First-principles data

| Compound | Space group | Case | Method | Result |
|---|---|---|---|---|
| ScCu3P2 (scandium copper phosphide) | P-3m1 | on the lattice of YCu3P2 | rev-vdW-DF2 | average DOS within approximately ±0.2 eV of the Fermi level 0.104 states/eV per atom |
| Ca2IrAlO6 (calcium iridium aluminum oxide) | C2/m | on the lattice of Ca2IrGaO6 | r²SCAN+rVV10 | average DOS within approximately ±0.2 eV of the Fermi level 0.323 states/eV per atom; spin polarization P close to the Fermi level -95.06 %; maximum site-projected spin moment 1.088 μB |
| LaOs2Cd2C (lanthanum osmium cadmium carbide) | P4/mmm | - | LDA | average DOS within approximately ±0.2 eV of the Fermi level 0.629 states/eV per atom; shear modulus (VRH average) 89.64 GPa; E_VRH 229.9 GPa; single-crystal elastic constant C11 375.0 GPa; single-crystal elastic constant C12 110.2 GPa; single-crystal elastic constant C13 111.3 GPa |
| Zr5Si4 (zirconium silicide) | R-3m | +0.75% biaxial strain in the (0001) plane | PBEsol | average DOS within approximately ±0.2 eV of the Fermi level 0.358 states/eV per atom; average in-plane stress (σ_xx + σ_yy)/2 (tensile > 0) 0.651 GPa |
| La2PdCuSi4 (lanthanum palladium copper silicide) | Amm2 | on the lattice of La2NiCuSi4 | r2SCAN | average DOS within approximately ±0.2 eV of the Fermi level 0.253 states/eV per atom |
| intermetallic Mn2Pd3Ni | C2/m | -2.4% uniaxial strain along [010] | LDA | average DOS within approximately ±0.2 eV of the Fermi level 0.785 states/eV per atom; spin polarization P close to the Fermi level -10.26 %; maximum site-projected spin moment 3.601 μB |
| TaPdTe4 (tantalum palladium telluride) | Cm | - | r²SCAN+rVV10 | average DOS within approximately ±0.2 eV of the Fermi level 0.536 states/eV per atom |
| CaLaY2Te4 (calcium lanthanum yttrium telluride) | P2/m | +1.6% uniaxial strain along [001], other dimensions held | rev-vdW-DF2 | average DOS within approximately ±0.2 eV of the Fermi level 0.518 states/eV per atom; strain energy per atom 2.142 meV/atom; uniaxial stress (tension positive) 1.337 GPa |